Task: estimate the DFT-PBEsol result for LiNiBC in P4/nmm, #129.
Answer: lowest q = 0 optical phonon frequency ν_opt (minus sign if imaginary) -75.50 1/cm

Q: What does DFT-PBEsol give for Na4HI3 in Pm-3m, #221?
A: The V/N is 30.4 Å³ per atom.